Calculated properties

Si(100)-(2×1), with one H on each dimer atom, surface Si atom (bonded to 4 Si, and to Ni of the adsorbate; 1.1 Å below the adsorbate-free surface's top heavy atom) beside the adsorbed product of the step Si-H* + Ni(acac)2 → Si-Ni(acac)* + Hacac, coverage 0.85 per nm² by r2SCAN+rVV10 (remark: the product may have lower forms) → shortest Si–Si bond length 2.37 Å, upper end of the Si–Si bond-length range 2.44 Å, surface–adsorbate Si–Ni bond length 2.37 Å
clean C54-TiSi₂(001), surface Si atom (bonded to 2 Si and 4 Ti, and to Si of the adsorbate; 0.1 Å above the adsorbate-free surface's top heavy atom) beside reacted SiMe3F (split into C3H9Si (on Si and Ti) and F (on Ti)), coverage 0.64 per nm² by r2SCAN+rVV10 (remark: the thin slab distorts; the surface is metastable, as it has a lower form; other products may be lower) → shortest Si–Si bond length 2.58 Å, upper end of the Si–Si bond-length range 2.59 Å, distance from Si to its nearest bonded Ti neighbour 2.68 Å, Si-Ti bond length (max) 2.97 Å, surface–adsorbate Si–Si bond distance 2.36 Å